TASK predicts that interstitial O near the interface of amorphous HfO2 on amorphous InGa3Zn2O8 (0.0 Å into the amorphous HfO2 from interface 2, bonded to 2 O at charge +2, bonded to 2 Hf + 1 In + 1 Zn at charge -2) (remark: one site in one model; the glass itself may hold the carrier; includes a wider rearrangement of the stack; the defect moves or rebonds away from this site; not converged with the cell's size; the same calculation in HSE06 missed its lab check) has a transition level above valence band of amorphous InGa3Zn2O8 (0/-2) of 0.66 eV.